## C10S2Cl6 (Pc)
r2SCAN+rVV10 results
distance to the next valence band: 0.00 eV